First-principles data

Task: estimate the a mean-field microkinetic model on rev-vdW-DF2 (worse than guessing on published processes) result for the Mo((CH3)3CN)2Cl2/purge/HCHO/purge sequence for thermal ALD of Mo on Mo(110) (doses: 10 Pa for 2 s then 100 Pa for 10 s, with 5 s purges) (remark: this model missed its lab check; the model has no sink for the precursor's carbon, so any that stays limits growth; saturation is unsure, as dense layers rebuild the surface; no growth of Mo, with solid MoO2 favoured; that may be false, as this functional puts deposition too far uphill).
Answer: net Mo growth per cycle (300 °C) 0.00 atoms/nm² and net Mo growth per cycle (400 °C) 0.00 atoms/nm²